DFT results

Ba2Cd2Au4LiZn (No. 21) by PET-MAD-S 1.6 (machine-learned potential) → volume per atom 24.6 Å^3/atom
Cs2MgH4 (No. 139), +1.6% uniaxial strain along [100] by PBEsol → calculated bandgap energy 2.84 eV
Ba2AuSb (No. 225) by PBEsol → compression modulus 37 GPa
N2S3O2 (No. 15), at 2 GPa by PET-OMat-S+D3(BJ) (machine-learned potential) → volume per atom 14.7 Å^3/atom
HfSc3Ta4Ga4 (No. 107), -1.5% uniaxial strain along [100] by PBEsol → lowest optical phonon frequency at Γ (imaginary shown as negative) 48.18 1/cm
LaRu2GeP (No. 107) by PBEsol → lowest optical phonon frequency at Γ (imaginary shown as negative) 116.1 1/cm, phonon-limited in-plane resistivity ρ_ab at 300 K 42.15 μΩ·cm, c-axis electron-phonon resistivity at 300 K 13.35 μΩ·cm, electron-phonon coupling strength λ 0.377, average distance an electron travels between collisions at 300 K 6.956 nm
Sr2CaMgZn2N4 (No. 38) by rev-vdW-DF2 → formation energy per atom -0.62 eV per atom
BaNb2O6 (C2/m) by PBEsol (remark: doubtful) → hole eff. mass (directional harmonic avg.) 1.318 m0
CaScS2 (No. 194), on the lattice of CaYS2 by HSE06 → N(E) within ~0.2 eV of E_F 0.422 states/eV per atom
TiRh2 (P2/m) by HISS → volume per atom 13.9 Å^3/atom
CaLa2Ga (P4mm) by PBEsol → N(E) within ~0.2 eV of E_F 1.069 states/eV per atom, average Fermi velocity 2.864 10⁵ m/s, isotropic shear modulus μ (Hill approximation) 17.76 GPa, Young's modulus (Voigt–Reuss–Hill average) 44.32 GPa, elastic stiffness c11 58.35 GPa, elastic stiffness c12 13.29 GPa
ordered Ge0.3Si0.7 (No. 160), +1.5% biaxial strain in the (0001) plane, other dimensions held by PBEsol → calculated lowest direct bandgap 0.815 eV